DFT results

AlB3N4 in #44, at 1.5 GPa
functional: LDA
remark: doubtful
hole mass (harmonic mean over directions): 1.132 m_e

Mg4AlNbO8 in #82
functional: PBE
remark: doubtful
hole mass (harmonic mean over directions): 3.040 m_e

ordered Ca0.5Sr0.5TiO3 in #38, -3% biaxial strain in the (001) plane, other dimensions held
functional: PBE
hole mass (harmonic mean over directions): 1.191 m_e

YNbO4 in #14, +2.4% uniaxial strain along [001], other dimensions held
functional: PBE
remark: doubtful: the differences between the cells may be largely numerical noise or rounding
hole mass (harmonic mean over directions): 6.438 m_e

CuAlBr4 in #65
functional: PBE+D3(BJ)
remark: doubtful
hole mass (harmonic mean over directions): 1.232 m_e

LaScAl2O6 in #155
functional: PBEsol
hole mass (harmonic mean over directions): 0.986 m_e

CaPbTi2O6 in #25
functional: revTPSS
remark: doubtful
hole mass (harmonic mean over directions): 1.361 m_e

Zn2ScAl3O8 in #8, on the lattice of Zn2GaAl3O8
functional: PBEsol
remark: doubtful
hole mass (harmonic mean over directions): 1.621 m_e

RbPbBr3 in #221, on the lattice of RbCdBr3
functional: LDA
hole mass (harmonic mean over directions): 0.030 m_e

ordered AlAs0.5Sb0.5 in #115
functional: rVV10
hole mass (harmonic mean over directions): 0.183 m_e

Ga2InBN4 in #156
functional: rev-vdW-DF2
hole mass (harmonic mean over directions): 0.596 m_e

Li8GeO6 in #148, -0.8% biaxial strain in the (0001) plane
functional: PBEsol
remark: doubtful
hole mass (harmonic mean over directions): 2.323 m_e

Ge2ZrSnO6 in #38
functional: PBEsol
hole mass (harmonic mean over directions): 1.179 m_e

LiAlHf2O6 in #123
functional: r²SCAN
remark: doubtful
hole mass (harmonic mean over directions): 1.903 m_e

PbMgS2 in #160
functional: PBE
hole mass (harmonic mean over directions): 1.491 m_e

GaAlO3 in #146, +2.25% biaxial strain in the (0001) plane
functional: PBE
remark: doubtful
hole mass (harmonic mean over directions): 1.558 m_e

Mg2HfPbO6 in Amm2
functional: LDA
remark: doubtful
hole mass (harmonic mean over directions): 0.995 m_e

27R-SiC, +2% biaxial strain in the (0001) plane
functional: r²SCAN
hole mass (harmonic mean over directions): 0.506 m_e
energy relative to the unstrained cell: 15.27 meV/atom
mean in-plane stress, positive in tension: 11.50 GPa
experiment: unstrained SiC (4H, P63mc): hole mass = 1 m_e (density-of-states)

ZrSiO4 in F-43m, on the lattice of GeSiO4
functional: PBE
remark: doubtful
hole mass (harmonic mean over directions): 3.234 m_e

ordered Hf0.5Zr0.5O2 in #166, on the lattice of HfTiO4
functional: LDA+U
hole mass (harmonic mean over directions): 0.699 m_e

InGa3P4 in Cm, +3.6% biaxial strain in the (100) plane, other dimensions held
functional: GLLB-SC
hole mass (harmonic mean over directions): 0.237 m_e

Pb3ZrHf2O9 in #35
functional: mBJ
hole mass (harmonic mean over directions): 0.737 m_e

LaBi2O4Cl in #123
functional: r²SCAN
hole mass (harmonic mean over directions): 1.044 m_e

K2PdC2 in P-3m1
functional: WC
remark: doubtful
hole mass (harmonic mean over directions): 0.746 m_e